First-principles data

1. PtHg8 (I4/mmm): PBEsol density of states within about 0.2 eV of the Fermi level 0.413 states/eV per atom
2. tetragonal Mo2B (I4/mcm), +3% biaxial strain in the (100) plane, other dimensions held: r2SCAN density of states within about 0.2 eV of the Fermi level 0.657 states/eV per atom, energy relative to the unstrained cell 44.40 meV/atom, mean in-plane stress, positive in tension 18.27 GPa
3. Hf$_5$Bi$_2$N$_3$ (No. 166): r2SCAN density of states within about 0.2 eV of the Fermi level 0.469 states/eV per atom
4. HfTi$_5$C$_4$ (No. 156): HSE12s density of states within about 0.2 eV of the Fermi level 0.225 states/eV per atom
5. Ti2Ga (Cmcm), +4.5% shear strain between [001] and [100]: r2SCAN (remark: doubtful: the average over energy may be far from the value at the Fermi level itself, and can even change the other way) density of states within about 0.2 eV of the Fermi level 0.895 states/eV per atom
6. Cr$_4$Fe$_3$Ni (No. 115): r2SCAN (remark: doubtful) density of states within about 0.2 eV of the Fermi level 0.975 states/eV per atom, spin polarisation near the Fermi level -24.67 %, largest spin moment on one atom 2.190 μB
7. KCu4S3 (P4/mmm), +1% biaxial strain in the (001) plane: PBEsol density of states within about 0.2 eV of the Fermi level 0.477 states/eV per atom, energy relative to the unstrained cell 0.800 meV/atom, mean in-plane stress, positive in tension 0.678 GPa
8. Rb2MoBr6 (Fm-3m): rVV10+U density of states within about 0.2 eV of the Fermi level 0.576 states/eV per atom, spin polarisation near the Fermi level 100 %, largest spin moment on one atom 1.486 μB
9. C15 CaPt$_2$: r2SCAN density of states within about 0.2 eV of the Fermi level 0.661 states/eV per atom
10. Ta$_5$C$_4$N (No. 166): WC density of states within about 0.2 eV of the Fermi level 0.309 states/eV per atom
11. ZrNb$_2$Ti$_3$Ge$_2$Si (No. 38): LDA density of states within about 0.2 eV of the Fermi level 0.367 states/eV per atom
12. TiVMoN$_3$ (No. 156): SCAN density of states within about 0.2 eV of the Fermi level 0.486 states/eV per atom
13. FeSi-type chromium monogermanide: rev-vdW-DF2 density of states within about 0.2 eV of the Fermi level 1.011 states/eV per atom, spin polarisation near the Fermi level 25.80 %, largest spin moment on one atom 0.726 μB
14. ZrTiTe$_4$ (No. 10), +2.4% biaxial strain in the (100) plane: r2SCAN+rVV10 (remark: doubtful: the average over energy may be far from the value at the Fermi level itself, and can even change the other way) density of states within about 0.2 eV of the Fermi level 0.325 states/eV per atom
15. Sn2PbBi2 (I4/mmm): HSE06 density of states within about 0.2 eV of the Fermi level 0.444 states/eV per atom
16. L12 PtNi3 (Pm-3m): WC density of states within about 0.2 eV of the Fermi level 1.654 states/eV per atom, mean Fermi velocity 2.521 10⁵ m/s, spin polarisation near the Fermi level -59.88 %, largest spin moment on one atom 0.670 μB
17. LiTiPb$_2$O$_6$ (No. 146): PBEsol density of states within about 0.2 eV of the Fermi level 0.280 states/eV per atom
18. CuTi$_4$Al$_5$ (No. 123), +1.5% shear strain between [001] and [110]: TASK density of states within about 0.2 eV of the Fermi level 0.590 states/eV per atom
19. In$_3$PbBi (No. 11): MS0 (remark: doubtful) density of states within about 0.2 eV of the Fermi level 0.383 states/eV per atom
20. Mo$_4$Ni (No. 69): PBEsol density of states within about 0.2 eV of the Fermi level 0.715 states/eV per atom
21. Mn$_3$Sb (No. 63): r2SCAN density of states within about 0.2 eV of the Fermi level 0.560 states/eV per atom, spin polarisation near the Fermi level -23.01 %, largest spin moment on one atom 4.142 μB
22. TiNbN$_2$ (No. 166): optPBE-vdW density of states within about 0.2 eV of the Fermi level 0.452 states/eV per atom, mean Fermi velocity 6.868 10⁵ m/s
23. ZrNbS4 (P2/m): r2SCAN+D3(BJ) density of states within about 0.2 eV of the Fermi level 0.409 states/eV per atom
24. MnPd8 (I4/mmm), -0.5% biaxial strain in the (110) plane: HSE06 density of states within about 0.2 eV of the Fermi level 0.432 states/eV per atom, spin polarisation near the Fermi level -59.38 %, largest spin moment on one atom 4.431 μB, energy relative to the unstrained cell 0.468 meV/atom, mean in-plane stress, positive in tension -0.999 GPa